First-principles data

compound, symmetry, system, theory, remark, formation energy from the elements [eV per atom], lab value
Ga5CoEr10, Fmm2, -, GGA-PBE, -, -0.44, -
TiZrCaSrO6, P-42c, -, MACE-MPA-0 (machine-learned potential), -, -3.30, -
VSnS4, P3m1, -, DFT-LDA, doubtful: it includes the strain energy of another functional's geometry, -0.67, -
InHf3N4, Pm-3m, -, GGA-PBE, -, -1.05, -
Mn6RuPtC2, P4/mmm, -, GGA-PBEsol, doubtful, -0.06, -
InB3N2P2, P3m1, -, rev-vdW-DF2, -, 0.46, -
HfTiMg2O6, R3, -, DFT-LDA, -, -3.40, -
Tm2CrC2, Pnma, -, GGA-PBE, -, -0.34, -
Ga4TeSeS2, P3m1, -, PBE+D3(BJ), -, -0.53, -
InB5N6, Cm, -, rev-vdW-DF2, doubtful: it includes the strain energy of another functional's geometry, -0.77, -
zinc-blende boron nitride, -, -, rev-vdW-DF2, -, -1.37, "formation enthalpy -266.8 kJ/mol (cubic (c-BN), 298 K, fluorine combustion calorimetry)"
GaScCdC2, P-4m2, -, DFT-LDA, -, 0.84, -
IrW, P4/nmm, -, PET-OMat-S (machine-learned potential), -, -0.11, -
AgAs2, Pnnm, -, GGA-PBE, -, 0.15, -
Ag2CuSn, Pmm2, -, DFT-LDA, -, 0.05, -
CuAgCl2, R-3m, -, r²SCAN, doubtful: it includes the strain energy of another functional's geometry, -0.52, -
lanthanum scandate (LaScO3), P3m1, -, GGA-PBEsol, -, -3.39, -
InGa3As3Sb, Amm2, -, GGA-PBEsol, -, -0.22, -
NbTa3Si4, Pmmm, -, PET-OMat-S (machine-learned potential), -, -0.24, -
MnMo, R-3m, -, GGA-PBEsol, not the ground state, 0.36, -
Nb2BiKO6, Amm2, -, GGA-PBEsol, -, -2.23, -
InSc2P3, P-6m2, -, MACE-MPA-0 (machine-learned potential), -, -0.85, -
cubic PTO, -, started as Pm-3m, GGA-PBE, doubtful: it includes the strain energy of another functional's geometry, -2.24, "PbTiO3 (tetragonal, P4mm): formation enthalpy -1145.2 kJ/mol, or -2.3738 eV/atom (298 K)"
Zn2HgMgTe4, P-4m2, -, MACE-MPA-0 (machine-learned potential), -, -0.50, -
SnSiO4, P21, -, DFT-LDA, doubtful: it includes the strain energy of another functional's geometry, -2.28, -
ZnFeSSe, Cm, -, GGA-PBEsol, doubtful: it includes the strain energy of another functional's geometry, -0.36, -
TiSi5N8, I-4, -, PET-OMat-S+D3(BJ) (machine-learned potential), -, -1.18, -
RuCuPCl, Pmm2, -, GGA-PBE, doubtful: it includes the strain energy of another functional's geometry, 0.07, -
In5AuSe8, F-43m, -, r²SCAN, -, -0.60, -
Cu5Ir, R-3m, -, MACE-MPA-0 (machine-learned potential), -, 0.38, -
YAlN2, R-3m, -, r²SCAN, doubtful: it includes the strain energy of another functional's geometry, -1.44, -
PtTaS4, P2/m, -, SevenNet-0 (machine-learned potential), doubtful: it includes the strain energy of another functional's geometry, -0.68, -